crystal  symmetry  method  K$_0$ [GPa]
BaHfSi3O9  P-6c2  r2SCAN meta-GGA  112
Mg$_3$In$_2$Si$_3$O$_{12}$  Pnma  r2SCAN meta-GGA  116
BiRh$_4$Te$_7$  R3  r2SCAN meta-GGA  103
Mg2FeTi3N6  C2/m  r2SCAN meta-GGA  231
Al18AsN17  Pmc21  r2SCAN meta-GGA  196
SnSi2O5  P21/c  r2SCAN meta-GGA  21
AuAlF$_8$  P-1  r2SCAN+rVV10  29
Na$_2$BiNbO$_6$  R-3  r2SCAN meta-GGA  77
TlCu$_2$SiSe$_4$  I-42m  r2SCAN+rVV10  49
Hg2Zn2Se3S  C2  r2SCAN+rVV10  63
Hf$_2$HS  P4/nmm  r2SCAN+rVV10  126
Pd$_4$Ag$_5$  I4/mmm  r2SCAN meta-GGA  136
AgPO$_3$  P2$_1$/c  r2SCAN meta-GGA  39
BiAsO$_3$  I4$_1$md  r2SCAN meta-GGA  22
AgIn$_3$P$_2$Te$_2$  P-4m2  r2SCAN+rVV10  56
Zr15Zn2AlSb2  R-3m  r2SCAN+rVV10  105